Task: estimate the r²SCAN result for a single Cu atom inserted into an organosilicate glass network (SiCOH) with a 2:3 ratio of methyl groups to Si atoms (q = 0 e, averaged over the simulation cells) (remark: the glass is a bond-switching model; charge or spin leaves the guest in some cells).
Answer: glass strain energy at the top of the migration barrier 3.05 eV